Simulation summary

GGA-PBEsol run on monoclinic W2MoC2Si (Cm) (remark: without LO-TO splitting) finished: ω_max(Γ) = 653 cm-1
GGA-PBEsol run on trigonal CsGaCdBr6 (P312) finished: electron effective mass m* = 0.61 m_e
r²SCAN+D3(BJ) run on monoclinic In4AlGaN6 (Pm) (remark: doubtful: it includes the strain energy of another functional's geometry) finished: alloy formation enthalpy from the Pm parent compounds In2GaN3 and In2AlN3 = 1.223 meV atom⁻¹
r²SCAN run on BaSrCa2O2S2 (P3m1) (remark: without LO-TO splitting) finished: ω_max(Γ) = 556 cm-1
GGA-PBEsol run on Ti2Ge (P63/mmc) finished: calculated band gap E_g = 0.00 eV
GGA-PBEsol run on tetragonal Ta4CoSi (I422) finished: bulk modulus = 233 GPa
HSE run on GaB2P3 (P3m1), at 4 GPa finished: calculated band gap E_g = 0.63 eV
PET-OMat-S (machine-learned potential) run on wurtzite aluminum phosphide finished: atomic volume = 20.9 Å³ per atom
r²SCAN run on rhombohedral aluminum nitride (R3m), P = 2.5 GPa finished: a-axis lattice constant = 3.082 Å, unit cell dimension c = 37.50 Å, mass density = 3.309 g/cm3, average nearest-neighbour interatomic distance = 1.882 Å, shortest N–neighbor distance in the first coordination shell = 1.880 Å, longest N bond length in the first coordination shell = 1.891 Å; vs measured: AlN (P63mc) at ambient pressure: density 3.3 g/cm³ (ceramic, 99% purity)
PET-OMAD-S (machine-learned potential) run on In2BP3 (I-4m2) finished: lowest optical phonon frequency at Γ (imaginary shown as negative) = 53.61 cm-1, lattice thermal conductivity (κ_xx + κ_yy + κ_zz)/3 at 300 K = 14.00 W/m·K, κ_L (⊥ c, 300 K) = 16.19 W/m·K, κ_l,avg (300 K, no isotope scattering) = 14.09 W/m·K
r²SCAN run on trigonal RbCdIrBr6 (P312) (remark: doubtful) finished: electron effective mass m* = 4.70 m_e
r²SCAN run on tetragonal magnesium scandium selenide (I-42m) finished: static ε_r = 7.8
SCAN+rVV10 run on rhombohedral Sr2NiCu (R3m) finished: E_form = -0.04 eV per atom
PET-OMat-S (machine-learned potential) run on orthorhombic ordered Ga0.75Al0.25P (Pmm2) finished: atomic volume = 20.9 Å³ per atom
TM run on tetragonal MgZr2Al (I4/mmm) finished: calculated band gap E_g = 0.00 eV
GGA-PBEsol run on tetragonal Hf2Au2CuZnAl2 (P-4m2) (remark: without LO-TO splitting) finished: ω_max(Γ) = 251 cm-1